hybrid DFT (HSE06) gives Ta on Hf's site next to interstitial H in HfO2 (Pca21) (in its lowest form at each charge) (remark: the pair may not be bound; not checked against measurements) a minimum principal component of the elastic dipole tensor, charge state +2, Fermi level at the valence band maximum (positive for expansion) of -8.4 eV, a median eigenvalue of P<sub>ij</sub> for q = +2 and E<sub>F</sub> = E<sub>v</sub> (positive = lattice expansion) of -1.3 eV and a P<sub>1</sub> in the +2 charge state for E<sub>F</sub> = E<sub>v</sub> (elastic dipole principal values ordered P<sub>1</sub> ≥ P<sub>2</sub> ≥ P<sub>3</sub>, positive for dilatation of the crystal) of 3.8 eV. hybrid DFT (HSE06) gives a Se atom occupying an O lattice site in α-Al<sub>2</sub>O<sub>3</sub> (R-3c) (lowest formation energy configuration for each q) (remark: not checked against measurements) a P<sub>min</sub> (q = 0), lowest principal value of the elastic dipole tensor P<sub>ij</sub> (P > 0 for expansion) of 20.4 eV, a P<sub>2</sub> (q = 0), elastic dipole tensor eigenvalue with P<sub>1</sub> ≤ P<sub>2</sub> ≤ P<sub>3</sub> (positive for expansion) of 28.9 eV and a highest principal component of the elastic dipole tensor, P<sub>max</sub> (charge state 0, positive for expansion of the host) of 39.1 eV. hybrid DFT (HSE06) predicts that a pair made of a Si-on-C antisite and a vacant C site in 4H-SiC (P6<sub>3</sub>mc) (lowest formation energy configuration for each q) (remark: not checked against measurements) has a minimum principal component of the elastic dipole tensor, charge state +2, Fermi level at the valence band maximum (positive for expansion) of 12.8 eV, a median eigenvalue of P<sub>ij</sub> for q = +2 and E<sub>F</sub> = E<sub>v</sub> (positive = lattice expansion) of 21.9 eV and a P<sub>1</sub> in the +2 charge state for E<sub>F</sub> = E<sub>v</sub> (elastic dipole principal values ordered P<sub>1</sub> ≥ P<sub>2</sub> ≥ P<sub>3</sub>, positive for dilatation of the crystal) of 26.7 eV.